A neutral Sc-site vacancy (VSc) (next to 2 Sc, 4 Si and 8 Zn) in Sc2Zn3Si [Fmmm, no. 69] (36 atoms per supercell, pure elements as reference) was studied in r²SCAN+D3(BJ)-ATM, where its energy of formation equals 2.80 eV.
A neutral Zn interstitial (Zn_{i}) in LaAg9Zn3 [P-1, no. 2] (26 atoms per supercell, pure elements as reference) was studied in BEEF-vdW (remark: doubtful: it includes the strain energy of another functional's geometry), where its energy of formation equals 1.94 eV.
A neutral Al vacancy in Ti2Pd2Au2InAl [P-4m2] (32-atom cell, from the pure elements) was studied in DFT-r2SCAN, where its energy of formation equals 2.22 eV.
A neutral P-on-As antisite defect (PAs) in Cs2Sr2PAs [P4mm, no. 99] (24 atoms per supercell, pure elements as reference) was studied in DFT (LDA) (remark: doubtful: it includes the strain energy of another functional's geometry), where its energy of formation equals 0.26 eV.
Within r²SCAN+SOC, a neutral Cu-on-Pd antisite defect (CuPd) (next to 2 Bi, 2 Cu and 8 Pd) in Pd6CuBi [P4/mmm, no. 123] (32 atoms per supercell, pure elements as reference) (remark: doubtful: it includes the strain energy of another functional's geometry) is found to have an energy of formation of 0.08 eV.
Within r²SCAN+SOC, a neutral Cu interstitial defect (Cu_{i}) in ScGeSbTe4 [Cm, no. 8] (42 atoms per supercell, pure elements as reference) (remark: doubtful: it includes the strain energy of another functional's geometry) is found to have an energy of formation of 0.18 eV.
Within DFT-PBEsol, a neutral S vacancy in CrAg3S4 [I-42m] (32-atom cell, from the pure elements) is found to have an energy of formation of 2.14 eV.
Within DFT-PBEsol, a neutral Mo-on-Ir antisite defect (MoIr) in Mo2Ir3Rh3 [P-6m2, no. 187] (24 atoms per supercell, pure elements as reference) is found to have an energy of formation of 0.21 eV.
A neutral Ge-on-Rh antisite defect (GeRh) (site 2 of 3) in Sr2MgRh4Ge3 [P-4m2, no. 115] (30 atoms per supercell, pure elements as reference) was studied in optB86b-vdW (remark: doubtful: it includes the strain energy of another functional's geometry), where its energy of formation equals 1.69 eV.
A neutral Cd-on-Mg antisite defect (CdMg) (next to 1 S and 3 Te) in Mg2Cd3S4Te [R3m, no. 160] (40 atoms per supercell, pure elements as reference) was studied in DFT-HSE06, where its energy of formation equals 1.14 eV.
A neutral Ga-site vacancy (VGa) (site 5 of 5) in In2Ga5P2As5 [Cm, no. 8] (42 atoms per supercell, pure elements as reference) was studied in PBEsol+D3 (remark: doubtful: it includes the strain energy of another functional's geometry), where its energy of formation equals 3.37 eV.
A neutral As-on-Ga antisite defect (AsGa) (next to 2 As and 2 P) in Ga4NPAs2 [Amm2, no. 38] (32 atoms per supercell, pure elements as reference) was studied in r²SCAN+D4, where its energy of formation equals 1.62 eV.
Within DFT-PBEsol, a neutral Ti-on-Zr antisite defect (TiZr) (site 1 of 2) in a sheet of Zr2TiPdTe8 (36 atoms per supercell, pure elements as reference) is found to have an energy of formation of 0.58 eV.
A neutral Ga-site vacancy (VGa) (site 2 of 2) in InGa4AlSb6 [Cm, no. 8] (36 atoms per supercell, pure elements as reference) was studied in DFT-r2SCAN (remark: doubtful), where its energy of formation equals 2.26 eV.
Within r²SCAN+D3(BJ), a neutral Zr-site vacancy (VZr) in cadmium hexafluorozirconate (CdZrF6) [Fm-3m, no. 225] (32 atoms per supercell, pure elements as reference) is found to have an energy of formation of 24.76 eV.
A neutral Mg-site vacancy (VMg) in CaMgZn2Al2 [P-3m1, no. 164] (36 atoms per supercell, pure elements as reference) was studied in DFT-r2SCAN, where its energy of formation equals 0.98 eV.